DFT results

* BeZnGe2N4 [I-4, tetragonal]: r2SCAN meta-GGA phonon thermal conductivity κ_ph in the direction where it is highest, from the Boltzmann equation with r2SCAN at room temperature 57.80 W/m-K
* Ga3Y4Ge [Pmm2, orthorhombic], start: r²SCAN: G0W0@r²SCAN τ_e at 2 eV (G₀W₀) 4.4 fs, G₀W₀ IMFP for 2 eV electrons 1.9 nm, hot-hole lifetime at 2 eV (G0W0) 3.0 fs, hole IMFP at 2 eV (G0W0) 1.11 nm, G₀W₀ IMFP for 5 eV electrons 0.5 nm
* ScSb3Te6 [R-3m, rhombohedral], temperature: 900, bands: hse06, doping: 19: r²SCAN's bands fitted to HSE06's (with spin-orbit coupling) HSE06+SOC band gap of the bands used (negative for band overlap) 0.87 eV
* Al2SiO5 [Pnnm, orthorhombic]: r2SCAN meta-GGA phonon thermal conductivity κ_ph in the direction where it is highest, from the Boltzmann equation with r2SCAN at room temperature 14.84 W/m-K
* MnAs2O6 [P-31m, trigonal]: r²SCAN+U B_0 153 GPa
* NiFe3P2 [P-62m, hexagonal]: r2SCAN meta-GGA maximum magnetic moment on an individual atom 2.42 Bohr magnetons, J_s 0.00 T, Fermi-level spin polarization magnitude 0.00 %, energy by which FM order is favored over the best competing order -22 meV per magnetic atom
* W4Gd2O15 [P2_1/c, monoclinic]: r²SCAN+U+rVV10 frequency of the lowest-lying optical mode 36 1/cm
* Ba2GaSn3 [P3m1]: r2SCAN meta-GGA shear modulus of elasticity 26 GPa, E-modulus 63 GPa